amorphous GaZnO_x (Ga/Zn = 1/1), Zn atom (bonded to 4 O; 3.11 Å from the defect) at an O vacancy (charge +2; the missing O was bonded to 2 Ga and 1 Zn; nearest metals Zn at 1.5 Å, Ga at 2.1 Å, Ga at 2.9 Å, Zn at 3.1 Å and Ga at 3.3 Å)
functional: HSE06 on r²SCAN geometries
remark: such values missed their lab check; a learned potential made the glass; includes a lasting rearrangement of the glass
QCC C_Q for Zn-67: 19.2 MHz

amorphous InZnO_x (In/Zn = 1/2), Zn atom (bonded to 5 O; to 4 O without the defect; 2.68 Å from the defect) at an O vacancy holding two H (charge +2; as one H on metal and a hydroxyl; the missing O was bonded to 2 In and 2 Zn; nearest metals Zn at 1.9 Å, In at 2.4 Å, Zn at 2.7 Å, In at 2.7 Å and Zn at 3.1 Å)
functional: HSE06 on r²SCAN geometries
remark: such values missed their lab check; a learned potential made the glass; the sign means little, as η is near 1
QCC C_Q for Zn-67: -23.6 MHz

amorphous Ga-Zn oxide (Ga:Zn = 1:2), Zn atom (bonded to 3 O; 3.67 Å from the defect) at an O vacancy holding one H (charge +1; as H on metal; the missing O was bonded to 3 Ga; nearest metals Ga at 1.8 Å, Ga at 1.9 Å, Ga at 2.5 Å, Zn at 3.4 Å and Zn at 3.6 Å)
functional: LAK on r²SCAN geometries
remark: such values missed their lab check; a learned potential made the glass; includes a lasting rearrangement of the glass
QCC C_Q for Zn-67: 49.2 MHz

amorphous GaZnO_x (Ga/Zn = 1/5), Zn atom (bonded to 4 O; 3.55 Å from the defect) at an O vacancy (charge 0; the missing O was bonded to 4 Zn; nearest metals Zn at 1.5 Å, Zn at 1.8 Å, Zn at 1.9 Å, Zn at 2.5 Å and Zn at 3.3 Å)
functional: HSE06 on r²SCAN geometries
remark: such values missed their lab check; a learned potential made the glass
QCC C_Q for Zn-67: 16.8 MHz